{"formula": "Ge₃Te₂Se", "sg": "P3̄m1", "xc": "DFT-HSE06", "computed band-gap energy [eV]": 0.42}
{"formula": "Rb₃ScV₂O₈", "sg": "P3̄m1", "xc": "DFT-HSE06", "computed band-gap energy [eV]": 4.72}
{"formula": "Na3Si3N5", "sg": "P-1", "xc": "DFT-HSE06", "computed band-gap energy [eV]": 4.32}
{"formula": "NaScHfO₄", "sg": "Pmc2₁", "xc": "G0W0 with spin-orbit coupling", "computed band-gap energy [eV]": 6.65}
{"formula": "MgCd2S3", "sg": "Cmc21", "xc": "DFT-HSE06", "computed band-gap energy [eV]": 2.99}
{"formula": "NaBa₃Ti₅Ta₃O₂₁", "sg": "Cmc2₁", "xc": "DFT (LDA)", "computed band-gap energy [eV]": 2.34}
{"formula": "Cu₂C₆N₅H₄Br", "sg": "Cc", "xc": "DFT-HSE06", "computed band-gap energy [eV]": 2.41}
{"formula": "MgCdTeSe", "sg": "R3m", "xc": "HSE06+D3", "computed band-gap energy [eV]": 1.92}